{"formula": "1T-tantalum(IV) sulfide", "sg": "P3̄m1", "xc": "r2SCAN meta-GGA", "density of states within about 0.4 eV of the Fermi energy [states/eV per atom]": 0.455}
{"formula": "Fe₃CoPtNi₃", "sg": "Fmmm", "xc": "r2SCAN meta-GGA", "density of states within about 0.4 eV of the Fermi energy [states/eV per atom]": 0.669, "spin polarization near the Fermi level [%]": -58.54, "maximum atom-resolved spin moment [μ_B]": 3.041}
{"formula": "MgCu2-type YbFe₂", "case": "Zn substituting for Fe (Zn_Fe), 1 out of 16", "xc": "PBEsol+SOC", "remark": "4f moments left out", "density of states within about 0.4 eV of the Fermi energy [states/eV per atom]": 1.095, "net spin magnetic moment per cell [μ_B]": 24.17, "maximum atom-resolved spin moment [μ_B]": 1.837, "magnitude of the largest atomic orbital magnetic moment [μ_B]": 0.045}
{"formula": "ordered MnAlSi₀.₂₅Ge₀.₇₅", "sg": "I4mm", "xc": "DFT (PBEsol)", "density of states within about 0.4 eV of the Fermi energy [states/eV per atom]": 0.540, "spin polarization near the Fermi level [%]": -41.96, "maximum atom-resolved spin moment [μ_B]": 1.675, "excess enthalpy over a mechanical mixture of P4/nmm MnAlGe and P4/nmm MnAlSi [meV/atom]": 1.369}